Computed values

## ZnNaK₂F₆ (space group I4/m), Al at the Zn position, 1 in every 4 substituted
PET-OMat-S (machine-learned potential) results
substitution energy: -7.68 eV